neutral Zn atom interacting with a neutral La atom in vacuum, most stable electronic state found within the spin-unrestricted approach by scalar-relativistic r2SCAN => expectation value of S² at a separation of 1.3 Å 0.77, expectation value of S² at a separation of 1.4 Å 0.77, expectation value of S² at a separation of 1.5 Å 0.77, expectation value of S² at a separation of 1.6 Å 0.77, expectation value of S² at a separation of 1.8 Å 0.77, expectation value of S² at a separation of 2 Å 3.76
neutral Na atom interacting with a neutral Lu atom in vacuum, most stable electronic state found within the spin-unrestricted approach by scalar-relativistic r2SCAN => expectation value of S² at a separation of 2 Å 2.10, expectation value of S² at a separation of 2.2 Å 2.12, expectation value of S² at a separation of 2.4 Å 2.14, expectation value of S² at a separation of 2.6 Å 2.15, expectation value of S² at a separation of 2.8 Å 2.10, expectation value of S² at a separation of 3 Å 2.09
neutral O atom interacting with a neutral Sn atom in vacuum, most stable electronic state found within the spin-unrestricted approach by scalar-relativistic r2SCAN => expectation value of S² at a separation of 0.2 Å 2.01, expectation value of S² at a separation of 0.25 Å 2.01, expectation value of S² at a separation of 0.3 Å 2.01, expectation value of S² at a separation of 0.35 Å 2.01, expectation value of S² at a separation of 0.4 Å 2.01, expectation value of S² at a separation of 0.45 Å 2.02
neutral Be atom interacting with a neutral P atom in vacuum, most stable electronic state found within the spin-unrestricted approach by scalar-relativistic r2SCAN => expectation value of S² at a separation of 0.7 Å 0.76, expectation value of S² at a separation of 0.8 Å 0.76, expectation value of S² at a separation of 0.9 Å 0.76, expectation value of S² at a separation of 1 Å 0.76, expectation value of S² at a separation of 1.1 Å 0.76, expectation value of S² at a separation of 1.2 Å 0.76